1. o-ZrO2 (Pca2₁, polar) with 3.12% of O sites vacant and uncompensated, constrained to polar-phase (001) (ε_biaxial = 0%), own most stable orientation, Zr32O62 per cell: HSE06 on r2SCAN+rVV10 geometries (remark: not checked against measurements) energy difference from the polar Pca2_1 film, E − E_film(Pca2_1) 0.0 meV per formula unit
2. Ar impurity at the bcc-Mo Σ19(116)[1-10] STGB, solute coverage of one atom per 0.61 nm²: DFT-r2SCAN (remark: not checked against measurements) surface binding energy of the solute relative to a substitutional site in bulk Mo, negative for binding, at the most stable site on either fracture surface -8.60 eV
3. LaF3 (0001) surface, ligand transfer F* + TiCl4 → Cl* + TiFCl3, which hands Cl to a top La atom (originally bonded to 9 F; already with 1 Cl in place of as many F), 1.33 nm² surface cell: RPBE//r2SCAN+rVV10 (remark: not checked against measurements; other bonds change too) reactant adsorption energy before reaction (negative means binding) 0.19 eV, ΔE_rxn (separated reactants → separated products) -0.14 eV, E(adsorbed products) − E(separated reactants) 0.14 eV, product desorption energy -0.29 eV
4. bulk ZnO (P63mc) in which titanium occupies 6.25% of the zinc positions (impurity density 2.6×10²¹ cm⁻³), periodic neutral doping, host r2SCAN lattice, single mirror plane at the site, without spin-orbit coupling: HSE06 on r2SCAN geometries (remark: this method missed its lab check; another form is close in energy, and other methods may prefer it) increase in the optical gap ΔE_g,opt (undoped host, rigid bands, equal electron density) 1.999 eV, optical mass m_opt of the unperturbed host bands filled to the same electron concentration 0.550 m0, unscreened intraband plasma energy ħω_p of the dopant-free host with the Fermi level rigidly shifted to the same electron density 2.57 eV
5. baddeleyite-type HfO2, N–N defect pair (N_O–N_O), on O bonded to 3 Hf at 2.08 Å on average and O bonded to 3 Hf at 2.08 Å on average, magnetization 2 μB per cell at charge +2 and 1 μB per cell at charge +1: DD-r2SCAN (remark: the spin is unsure; the host also self-traps holes; such barriers missed their lab check, and real ones can be far lower) classical activation energy for hole capture at charge +1, from the CC diagram 0.55 eV, Marcus barrier height for hole trapping at the defect with charge +1 0.55 eV
6. non-crystalline In–Ga–Zn oxide with [In]:[Ga]:[Zn] = 3:2:1, O atom (bonded to 3 In and 1 Ga; 2.46 Å from the defect) at an O vacancy (charge +2; the missing O was bonded to 1 In, 1 Ga and 2 Zn; nearest metals Ga at 2.3 Å, Zn at 2.3 Å, Zn at 2.5 Å, In at 2.6 Å and Zn at 3.1 Å): DFT-r2SCAN (remark: not checked against measurements; a learned potential made the glass; without the cell's charged background, about 0.2 eV higher per unit of positive charge; with the core hole its sign may differ) O 1s binding energy shift in the initial-state approximation, relative to the O mean in the pristine film 0.49 eV, O 1s BE shift (initial state only, same atom, defective minus pristine) 0.34 eV
7. 2H-stacked MoTe2 (P63/mmc) in which osmium substitutes for 4.17% of the molybdenum atoms (impurity density 5.4×10²⁰ cm⁻³), bulk vdW solid, neutral dopant array, undoped-host lattice parameters from r2SCAN+rVV10, site point group mm2, SOC off: r2SCAN on r2SCAN+rVV10 geometries (remark: not checked against measurements) conduction valley energy at K relative to the CB edge, undoped host 0.139 eV, shift on doping of the K conduction valley relative to the conduction band minimum -0.024 eV, depth of the K valence valley below the VBM, undoped host 0.071 eV, change on doping in the depth of the valence valley at K below the valence band edge -0.006 eV
8. HfO2 in the polar orthorhombic Pca2_1 structure with Sr replacing 3.12% of the cations and O vacancies on 1.56% (compensating) and 3.12% (uncompensated) of the O sites, zero stress, single Hf31SrO61 SQS cell, homogeneous polarization switching with polar and spacer layers interchanged: DFT-PBEsol (remark: the same calculation in r2SCAN+rVV10 missed its lab check; real films switch at far lower fields) forward intrinsic coercive field (maximum-slope estimate from the switching path) 14.5 MV/cm, E_c,int from the path's maximum slope, backward direction 10.3 MV/cm
9. amorphous indium-gallium oxide (1:5 In:Ga), Ga atom (neighbours O at 1.90, 1.93, 1.94 and 1.99 Å; H at 1.67 Å; nearest metal Ga at 2.94 Å; 1.67 Å from the defect) at an O vacancy holding two H (charge 0; as two H on metals; the missing O was bonded to 3 Ga; nearest metals Ga at 2.0 Å, Ga at 2.1 Å, Ga at 2.5 Å, Ga at 3.4 Å and In at 3.5 Å): DFT-r2SCAN (remark: not checked against measurements; a learned potential made the glass; with the core hole its sign may differ) Ga 1s binding energy shift in the initial-state approximation, relative to the Ga mean in the pristine film 0.48 eV, Ga 1s BE shift (initial state only, same atom, defective minus pristine) -0.37 eV
10. fluorinated rutile SnO2(110) with terminal and bridging F coverages of 4.7 and 4.7 nm⁻², Cl atom (in Cl2MoO2; bonded to Mo; one of 2 alike) of reacted MoO2Cl2 (turned into Cl2FMoO2 (with F from the slab, on F and Sn)), coverage 0.78 × 10¹⁴ cm⁻²: r2SCAN on r2SCAN+rVV10 geometries (remark: other products may be lower) ground-state partial charge on Cl from Bader analysis -0.43 e, Bader charge on Cl in the core-hole state, including the charge of the hole 0.14 e, number of electrons gained by the adsorbate on core-hole formation from Bader analysis, which overestimates the charge transfer 0.20, range of initial-state Cl 2p3/2 core-level shifts among like atoms (max − min) 0.18 eV
11. rutile GeO2 (P42/mnm) with Nb/(Nb+Ge) = 2.08% (7.5×10²⁰ cm⁻³), periodic dopants in charge state q = 0, undoped lattice parameters from r2SCAN, w/o SOC: TASK on r2SCAN geometries (remark: not checked against measurements; one dopant per cell can't show mixed charge states) number of mobile carriers per dopant in the bands of the host 0.00
12. gas-phase protolysis Rh(hfac)(CO)2 + CH3CH(CH3)OH → Rh(CH3CH(CH3)O)(CO)2 + Hhfac, Hhfac: hexafluoroacetylacetone (enol), hfac: hexafluoroacetylacetonate: transition-state theory with Eckart tunneling on ωB97M-V//ωB97X-D3(BJ) (remark: this method missed its lab check on rates; a lower saddle may exist) log10 of the bimolecular rate constant in cm³/(molecule·s) at 100 °C (high-pressure limit) -34.1, log10 of the bimolecular rate constant in cm³/(molecule·s) at 200 °C (high-pressure limit) -30.2, log10 of the bimolecular rate constant in cm³/(molecule·s) at 300 °C (high-pressure limit) -27.6, log10 of the bimolecular rate constant in cm³/(molecule·s) at 400 °C (high-pressure limit) -25.8